First-principles data

orthorhombic Hf1 Nb1 Si1 (space group Pnma) by r2SCAN meta-GGA => spectral reflectance R(λ) at 450 nm 49 %, spectral reflectance R(λ) at 550 nm 52 %, spectral reflectance R(λ) at 633 nm 53 %, spectral reflectance R(λ) at 650 nm 53 %
orthorhombic Cu5 Pt6 Si1 (space group Immm) by r2SCAN meta-GGA => spectral reflectance R(λ) at 450 nm 56 %, spectral reflectance R(λ) at 550 nm 57 %, spectral reflectance R(λ) at 633 nm 59 %, spectral reflectance R(λ) at 650 nm 59 %
monoclinic Al8 La3 Pt3 (space group C2/m) by r2SCAN meta-GGA => spectral reflectance R(λ) at 450 nm 55 %, spectral reflectance R(λ) at 550 nm 55 %, spectral reflectance R(λ) at 633 nm 57 %, spectral reflectance R(λ) at 650 nm 57 %
rhombohedral Nd3 Pt4 (space group R-3) by r2SCAN meta-GGA => spectral reflectance R(λ) at 450 nm 49 %, spectral reflectance R(λ) at 550 nm 51 %, spectral reflectance R(λ) at 633 nm 55 %, spectral reflectance R(λ) at 650 nm 55 %
monoclinic Ge1 S3 Sc6 Se2 (space group C2/m) by r2SCAN meta-GGA => spectral reflectance R(λ) at 450 nm 32 %, spectral reflectance R(λ) at 550 nm 31 %, spectral reflectance R(λ) at 633 nm 27 %, spectral reflectance R(λ) at 650 nm 26 %
monoclinic C1 Ca2 Ge2 Os2 (space group C2/m) by r2SCAN meta-GGA => spectral reflectance R(λ) at 450 nm 42 %, spectral reflectance R(λ) at 550 nm 40 %, spectral reflectance R(λ) at 633 nm 36 %, spectral reflectance R(λ) at 650 nm 36 %
hexagonal Li2 Si1 Zn1 (space group P63/mmc) by r2SCAN meta-GGA => spectral reflectance R(λ) at 450 nm 48 %, spectral reflectance R(λ) at 550 nm 41 %, spectral reflectance R(λ) at 633 nm 36 %, spectral reflectance R(λ) at 650 nm 36 %
TaNb2Rh5 (space group Pbam) by r2SCAN meta-GGA => spectral reflectance R(λ) at 450 nm 58 %, spectral reflectance R(λ) at 550 nm 56 %, spectral reflectance R(λ) at 633 nm 59 %, spectral reflectance R(λ) at 650 nm 60 %
orthorhombic Ca1 In2 Sn2 (space group Cmcm) by r2SCAN meta-GGA => spectral reflectance R(λ) at 450 nm 80 %, spectral reflectance R(λ) at 550 nm 79 %, spectral reflectance R(λ) at 633 nm 81 %, spectral reflectance R(λ) at 650 nm 81 %
orthorhombic Al6 Cu3 Rh1 (space group Pnnm) by r2SCAN meta-GGA => spectral reflectance R(λ) at 450 nm 60 %, spectral reflectance R(λ) at 550 nm 62 %, spectral reflectance R(λ) at 633 nm 54 %, spectral reflectance R(λ) at 650 nm 54 %
rhombohedral In1 Rh1 Sr1 Zn1 (space group R3m) by r2SCAN meta-GGA => spectral reflectance R(λ) at 450 nm 59 %, spectral reflectance R(λ) at 550 nm 65 %, spectral reflectance R(λ) at 633 nm 65 %, spectral reflectance R(λ) at 650 nm 64 %
tetragonal Au2 Si1 Sr1 Zn1 (space group I-4m2) by r2SCAN meta-GGA => spectral reflectance R(λ) at 450 nm 70 %, spectral reflectance R(λ) at 550 nm 62 %, spectral reflectance R(λ) at 633 nm 57 %, spectral reflectance R(λ) at 650 nm 57 %
Mg2CoGe (space group P63/mmc) by r2SCAN meta-GGA => spectral reflectance R(λ) at 450 nm 44 %, spectral reflectance R(λ) at 550 nm 44 %, spectral reflectance R(λ) at 633 nm 57 %, spectral reflectance R(λ) at 650 nm 57 %
La2Pt2GeAs (space group P-6m2) by r2SCAN meta-GGA => spectral reflectance R(λ) at 450 nm 36 %, spectral reflectance R(λ) at 550 nm 31 %, spectral reflectance R(λ) at 633 nm 49 %, spectral reflectance R(λ) at 650 nm 48 %
rhombohedral Al8 Sr1 Y3 (space group R3m) by r2SCAN meta-GGA => spectral reflectance R(λ) at 450 nm 56 %, spectral reflectance R(λ) at 550 nm 63 %, spectral reflectance R(λ) at 633 nm 59 %, spectral reflectance R(λ) at 650 nm 59 %
hexagonal Ca1 La1 P2 Pd2 (space group P63/mmc) by r2SCAN meta-GGA => spectral reflectance R(λ) at 450 nm 38 %, spectral reflectance R(λ) at 550 nm 34 %, spectral reflectance R(λ) at 633 nm 38 %, spectral reflectance R(λ) at 650 nm 39 %
hexagonal Rh2 Sb1 Te2 (space group P63/mmc) by r²SCAN+rVV10 => spectral reflectance R(λ) at 450 nm 47 %, spectral reflectance R(λ) at 550 nm 52 %, spectral reflectance R(λ) at 633 nm 59 %, spectral reflectance R(λ) at 650 nm 61 %
monoclinic Hf1 Na2 Se4 Sn1 (space group P2/m) by r²SCAN+rVV10 => spectral reflectance R(λ) at 450 nm 24 %, spectral reflectance R(λ) at 550 nm 37 %, spectral reflectance R(λ) at 633 nm 38 %, spectral reflectance R(λ) at 650 nm 38 %
rhombohedral Mo6 Ti1 (space group R-3m) by r2SCAN meta-GGA => spectral reflectance R(λ) at 450 nm 58 %, spectral reflectance R(λ) at 550 nm 61 %, spectral reflectance R(λ) at 633 nm 62 %, spectral reflectance R(λ) at 650 nm 63 %
Y4Pt3Cu (space group Pm) by r2SCAN meta-GGA => spectral reflectance R(λ) at 450 nm 45 %, spectral reflectance R(λ) at 550 nm 43 %, spectral reflectance R(λ) at 633 nm 49 %, spectral reflectance R(λ) at 650 nm 51 %
tetragonal La4 S3 Sn1 (space group I4/mmm) by r²SCAN+rVV10 => spectral reflectance R(λ) at 450 nm 29 %, spectral reflectance R(λ) at 550 nm 31 %, spectral reflectance R(λ) at 633 nm 33 %, spectral reflectance R(λ) at 650 nm 33 %
RhTi6N4 (space group Cmcm) by r2SCAN meta-GGA => spectral reflectance R(λ) at 450 nm 48 %, spectral reflectance R(λ) at 550 nm 53 %, spectral reflectance R(λ) at 633 nm 58 %, spectral reflectance R(λ) at 650 nm 60 %
Ag4PoSe (space group Amm2) by r2SCAN meta-GGA => spectral reflectance R(λ) at 450 nm 37 %, spectral reflectance R(λ) at 550 nm 34 %, spectral reflectance R(λ) at 633 nm 34 %, spectral reflectance R(λ) at 650 nm 34 %
CaAgAu2Ga (space group I-4m2) by r2SCAN meta-GGA => spectral reflectance R(λ) at 450 nm 63 %, spectral reflectance R(λ) at 550 nm 72 %, spectral reflectance R(λ) at 633 nm 76 %, spectral reflectance R(λ) at 650 nm 76 %
UAsS (space group P4/nmm) by r2SCAN meta-GGA => spectral reflectance R(λ) at 450 nm 32 %, spectral reflectance R(λ) at 550 nm 33 %, spectral reflectance R(λ) at 633 nm 48 %, spectral reflectance R(λ) at 650 nm 49 %
monoclinic Bi2 Ir1 Mg8 (space group C2/m) by r2SCAN meta-GGA => spectral reflectance R(λ) at 450 nm 64 %, spectral reflectance R(λ) at 550 nm 61 %, spectral reflectance R(λ) at 633 nm 56 %, spectral reflectance R(λ) at 650 nm 55 %
tetragonal In1 Zn2 Zr3 (space group P4/mmm) by r2SCAN meta-GGA => spectral reflectance R(λ) at 450 nm 50 %, spectral reflectance R(λ) at 550 nm 49 %, spectral reflectance R(λ) at 633 nm 51 %, spectral reflectance R(λ) at 650 nm 51 %
rhombohedral Ca1 La1 Y2 (space group R3m) by r2SCAN meta-GGA => spectral reflectance R(λ) at 450 nm 60 %, spectral reflectance R(λ) at 550 nm 58 %, spectral reflectance R(λ) at 633 nm 57 %, spectral reflectance R(λ) at 650 nm 58 %
cubic Al1 Fe1 Ir1 Nb1 (space group F-43m) by r2SCAN meta-GGA => spectral reflectance R(λ) at 450 nm 50 %, spectral reflectance R(λ) at 550 nm 50 %, spectral reflectance R(λ) at 633 nm 51 %, spectral reflectance R(λ) at 650 nm 50 %
orthorhombic C2 Pd1 Zr4 (space group Cmcm) by r2SCAN meta-GGA => spectral reflectance R(λ) at 450 nm 39 %, spectral reflectance R(λ) at 550 nm 43 %, spectral reflectance R(λ) at 633 nm 46 %, spectral reflectance R(λ) at 650 nm 47 %
orthorhombic Ag2 Al1 Zr2 (space group Cmmm) by r2SCAN meta-GGA => spectral reflectance R(λ) at 450 nm 56 %, spectral reflectance R(λ) at 550 nm 54 %, spectral reflectance R(λ) at 633 nm 57 %, spectral reflectance R(λ) at 650 nm 57 %
monoclinic La6 P1 S3 Se2 (space group C2/m) by r²SCAN+rVV10 => spectral reflectance R(λ) at 450 nm 20 %, spectral reflectance R(λ) at 550 nm 10 %, spectral reflectance R(λ) at 633 nm 28 %, spectral reflectance R(λ) at 650 nm 36 %